Calculations on C on N's site next to Ga on Al's site in wurtzite AlN (space group P63mc) (charge +1, spin 1, about C1 symmetry, nucleus: Al with 3 N at 1.85 to 1.86 Å and 1 C at 2.09 Å, 2.09 Å from the atom with the most spin) with r²SCAN on HSE06 geometries (remark: the isotropic part lacks core polarization) yield an isotropic ²⁷Al hyperfine coupling a of -2.26 MHz and an axial ²⁷Al hyperfine coupling b (A∥ = a + 2b) of 7.65 MHz.
With r²SCAN on HSE06 geometries, we obtain for the Y-Ge pair (Y_Al–Ge_Al) in corundum (Al2O3) (charge 0, spin 1/2, about C3 symmetry, nucleus: Al with 6 O at 1.83 to 2.00 Å, 3.6 Å from the atom with the most spin, mean of 3 alike) (remark: this charge is never the stable one; the isotropic part lacks core polarization) an isotropic ²⁷Al hyperfine coupling a of 8.03 MHz and an axial ²⁷Al hyperfine coupling b (A∥ = a + 2b) of 0.70 MHz.